Simulation summary

* α-cristobalite SiO2(101) with 4.9 F per nm², C atom (bonded to 3 H and Si; one of 3 alike) of intact adsorbed SiMe3(NMe2), coverage 0.61 per nm²: PBEsol ΔSCF on r2SCAN+rVV10 geometries (remark: its lab check passed, but had no case like this) C 1s core-electron binding energy (CEBE) from the adsorbate-free substrate's vacuum level on a scale anchored to one measured line 290.42 eV
* clean Si(100)-p(2×2) with buckled dimers, C atom (in C2H6N; bonded to 3 H and N; one of 2 alike) of the adsorbed product of the step SiMe3(NMe2) → SiMe3* + NMe2*, 0.85 nm⁻² coverage: HSE06 ΔSCF on r2SCAN+rVV10 geometries (remark: its lab check passed, but had no case like this; the product may have lower forms) C 1s core-electron binding energy (CEBE) from the adsorbate-free substrate's vacuum level on a scale anchored to one measured line 290.22 eV
* adsorbate-free Rh (111) facet, C atom (in C2H6N; bonded to 3 H and N; one of 2 alike) of the adsorbed product of the step Hf(NMe2)4 → Hf(NMe2)3* + NMe2*, 1.01 nm⁻² coverage: r2SCAN ΔSCF on r2SCAN+rVV10 geometries (remark: its lab check passed, but had no case like this; the product may have lower forms) C 1s core-level binding energy (CLBE, Fermi-level reference, aligned to one measured peak) 285.17 eV
* (2×2)-O_hcp/Ru(0001) at θ_O = 0.25, C atom (in C7H9Ru; bonded to 3 H and C) of the adsorbed product of the step Ru(EtCp)2 → Ru(EtCp)* + EtCp*, 0.99 nm⁻² coverage: PBEsol ΔSCF on r2SCAN+rVV10 geometries (remark: its lab check passed, but had no case like this; the product may have lower forms) C 1s core-level binding energy (CLBE, Fermi-level reference, aligned to one measured peak) 284.82 eV
* bare α-Al2O3 (0001) substrate, C atom (bonded to 2 C and F; one of 2 alike) of intact adsorbed hexafluorobutadiene, 0.73 nm⁻² coverage: HSE06 ΔSCF on r2SCAN+rVV10 geometries (remark: its lab check passed, but had no case like this) C 1s core-electron binding energy (CEBE) from the adsorbate-free substrate's vacuum level on a scale anchored to one measured line 292.34 eV
* Ir(111), with a quarter layer of O in fcc hollows (2×2), C atom (in CH3In; bonded to 3 H and In) of reacted InMe3 (split into CH3In (on Ir) and 2 × CH3 (on Ir)), coverage 0.98 per nm²: r2SCAN ΔSCF on r2SCAN+rVV10 geometries (remark: its lab check passed, but had no case like this; other products may be lower) C 1s core-level binding energy (CLBE, Fermi-level reference, aligned to one measured peak) 283.82 eV
* clean β-Si3N4(0001) slab, C atom (in C9H24HfN3; bonded to 3 H, C and Hf) of the adsorbed product of the step Hf(NEtMe)4 → Hf(NEtMe)3* + NEtMe*, 0.67 nm⁻² coverage: r2SCAN ΔSCF on r2SCAN+rVV10 geometries (remark: its lab check passed, but had no case like this; the surface is metastable, as it has a lower form; the product may have lower forms) C 1s core-electron binding energy (CEBE) from the adsorbate-free substrate's vacuum level on a scale anchored to one measured line 291.62 eV
* clean RuAl(110) surface, C atom (bonded to 3 H and Si; one of 3 alike) of intact adsorbed SiMe3(OMe), 1.00 nm⁻² coverage: PBEsol ΔSCF on r2SCAN+rVV10 geometries (remark: its lab check passed, but had no case like this; at best metastable, as a reacted form is lower; the hole is probably overscreened in this small cell; a charge-transfer final state, so the main line may lie higher) C 1s core-level binding energy (CLBE, Fermi-level reference, aligned to one measured peak) 285.22 eV
* bare NiSi(010), in the setting Pnma, whose b is the shortest axis, C atom (in C2H6Al; bonded to 2 H and Al, and to Si of the surface) of reacted AlMe3 (split into C2H6Al (on Ni and Si) and CH3 (on Si)), coverage 0.89 per nm²: RPBE ΔSCF on r2SCAN+rVV10 geometries (remark: its lab check passed, but had no case like this; the thin slab distorts; the surface is metastable, as it has a lower form; other products may be lower) C 1s core-level binding energy (CLBE, Fermi-level reference, aligned to one measured peak) 282.47 eV
* dimerized (100) surface of Si0.5Ge0.5 with (2×1) periodicity and one hydrogen atom adsorbed on each dimer atom, C atom (in C3H7O; bonded to 3 H and C; one of 2 alike) of reacted acetone (turned into C3H7O (with H from the slab, on Si)), 0.82 nm⁻² coverage: HSE06 ΔSCF on r2SCAN+rVV10 geometries (remark: one random arrangement of the alloy; other products may be lower) C 1s core-electron binding energy (CEBE) from the adsorbate-free substrate's vacuum level on a scale anchored to one measured line 289.37 eV
* a-HfO2 with OH coverage of 6.7 nm⁻², C atom (bonded to O and 2 C; one of 2 alike) of intact adsorbed acetylacetone (enol), 0.84 nm⁻² coverage: r2SCAN ΔSCF on r2SCAN+rVV10 geometries (remark: its lab check passed, but had no case like this; one small patch, and a learned potential made the glass; less sure, as electrons probably drifted into a level that the hole pulls down) C 1s core-electron binding energy (CEBE) from the adsorbate-free substrate's vacuum level on a scale anchored to one measured line 292.30 eV
* adsorbate-free Mo (110) facet, C atom (bonded to 2 H, C and S) of intact adsorbed HexSH, 0.89 nm⁻² coverage: RPBE ΔSCF on r2SCAN+rVV10 geometries (remark: its lab check passed, but had no case like this; at best metastable, as a reacted form is lower) C 1s core-level binding energy (CLBE, Fermi-level reference, aligned to one measured peak) 285.14 eV
* adsorbate-free W (110) facet, C atom (in C8H8O2Ru; bonded to O and Ru, and to 3 W of the surface; one of 2 alike) of reacted tricarbonyl(1,3-cyclohexadiene)ruthenium (split into C8H8O2Ru (on W) and CO (on W)), 0.88 nm⁻² coverage: r2SCAN ΔSCF on r2SCAN+rVV10 geometries (remark: its lab check passed, but had no case like this; other products may be lower) C 1s core-level binding energy (CLBE, Fermi-level reference, aligned to one measured peak) 284.53 eV
* gaseous (tert-butylimido)tris(ethylmethylamido)tantalum (Ta(NtBu)(NEtMe)3), C atom (bonded to 3 H and C; C-C 1.52 Å; one of 3 alike), molecule in vacuo: RPBE ΔSCF on r2SCAN+rVV10 geometries (remark: its lab check passed, but lacked some of these elements) C 1s BE (vs. E_vac, one-point calibration to experiment) 290.02 eV, C 1s core-level shift with respect to C bound to 4 H atoms in gaseous CH4 -0.82 eV
* gaseous tetrakis(ethylmethylamido)titanium (Ti(NEtMe)4), C atom (bonded to 2 H, N and C; one of 4 alike), isolated molecule: HSE06 ΔSCF on r2SCAN+rVV10 geometries C 1s BE (vs. E_vac, one-point calibration to experiment) 290.80 eV, C 1s core-level shift with respect to C bound to 4 H atoms in gaseous CH4 -0.04 eV
* bare CoSi2(111), ending in a Si-Co-Si trilayer, C atom (bonded to H and 2 C, and to Co of the surface; one of 2 alike) of intact adsorbed CpH, coverage 0.91 per nm²: r2SCAN ΔSCF on r2SCAN+rVV10 geometries (remark: its lab check passed, but had no case like this) C 1s core-level binding energy (CLBE, Fermi-level reference, aligned to one measured peak) 283.98 eV
* clean NiAl(110) surface, C atom (bonded to 2 H, and to 2 Ni and Al of the surface) of intact adsorbed CH2, 1.08 nm⁻² coverage: r2SCAN ΔSCF on r2SCAN+rVV10 geometries (remark: its lab check passed, but had no case like this) C 1s core-level binding energy (CLBE, Fermi-level reference, aligned to one measured peak) 283.00 eV
* (0001)-oriented wurtzite-phase ZnO, surface-hydroxylated to 5.6 bridging OH groups/nm², C atom (in C2H6GaO; bonded to 3 H and C) of the adsorbed product of the step O-GaEt2* + H2O → O-GaEt(OH)* + C2H6 (earlier: GaEt3 binds at O-H and loses Et as C2H6), 0.92 nm⁻² coverage: r2SCAN ΔSCF on r2SCAN+rVV10 geometries (remark: its lab check passed, but had no case like this; the slab has an unscreened polarization field; the slab's own field lowers the top's lines by roughly 0.2 eV against the substrate's; the product may have lower forms) C 1s core-electron binding energy (CEBE) from the adsorbate-free substrate's vacuum level on a scale anchored to one measured line 288.53 eV
* bare C54-TiSi2(001), C atom (bonded to H, C and N, and to Si of the surface) of intact adsorbed pyridine, coverage 0.64 per nm²: PBEsol ΔSCF on r2SCAN+rVV10 geometries (remark: its lab check passed, but had no case like this; the thin slab distorts; the surface is metastable, as it has a lower form) C 1s core-level binding energy (CLBE, Fermi-level reference, aligned to one measured peak) 285.04 eV
* clean (-111)-oriented monoclinic ZrO2 surface, C atom (bonded to O and 2 C, and to O of the surface) of intact adsorbed hexafluoroacetylacetone (enol), 0.75 nm⁻² coverage: PBEsol ΔSCF on r2SCAN+rVV10 geometries (remark: its lab check passed, but had no case like this; at best metastable, as a reacted form is lower) C 1s core-electron binding energy (CEBE) from the adsorbate-free substrate's vacuum level on a scale anchored to one measured line 293.70 eV
* adsorbate-free Cu (111) facet, C atom (in C6H18N3Ti; bonded to 3 H and N; one of 6 alike) of the adsorbed product of the step Ti(NMe2)4 → Ti(NMe2)3* + NMe2*, 1.14 nm⁻² coverage: PBEsol ΔSCF on r2SCAN+rVV10 geometries (remark: its lab check passed, but had no case like this; the product may have lower forms) C 1s core-level binding energy (CLBE, Fermi-level reference, aligned to one measured peak) 285.45 eV
* gaseous tris(dimethylamido)aluminium dimer ([Al(NMe2)3]2), C atom (bonded to 3 H and N; C-N 1.48 Å; one of 4 alike), molecule in vacuo: PBEsol ΔSCF on r2SCAN+rVV10 geometries (remark: its lab check passed, but lacked some of these elements) C 1s BE (vs. E_vac, one-point calibration to experiment) 291.14 eV, C 1s core-level shift with respect to C bound to 4 H atoms in gaseous CH4 0.30 eV
* gaseous methoxo(methyl)bis(methylcyclopentadienyl)zirconium (Zr(MeCp)2Me(OMe)), C atom (bonded to 3 H and C; one of 2 alike), molecule in vacuo: r2SCAN ΔSCF on r2SCAN+rVV10 geometries (remark: its lab check passed, but lacked some of these elements) C 1s BE (vs. E_vac, one-point calibration to experiment) 290.45 eV, C 1s core-level shift with respect to C bound to 4 H atoms in gaseous CH4 -0.39 eV, initial-state contribution to the C 1s core-level shift relative to C bonded to 4 H in gas-phase CH4 0.47 eV, C 1s BE shift due to final-state effects, referenced to C with 4 bonded H neighbors in CH4 vapor -0.86 eV
* AlN(10-10), with one NH2 on each top Al and one H on each top N, C atom (in C4H10Al; bonded to 2 H, C and Al; one of 2 alike) of the adsorbed product of the step N-H* + AlEt3 → N-AlEt2* + C2H6, coverage 1.08 per nm²: HSE06 ΔSCF on r2SCAN+rVV10 geometries (remark: its lab check passed, but had no case like this; the product may have lower forms) C 1s core-electron binding energy (CEBE) from the adsorbate-free substrate's vacuum level on a scale anchored to one measured line 287.79 eV